Calculated properties

compound & space group & case & theory & atomic magnetic moment of niobium [μ_B] & relaxation volume [Å³] & minimum Nb-B distance [Å] & minimum Nb-Hf distance [Å] \\
\hline
hafnium diboride (HfB2) & P6/mmm, no. 191 & one extra Nb atom, kick-out configuration on an B site & r²SCAN & 0 & 33.1 & 1.99 & 2.48 \\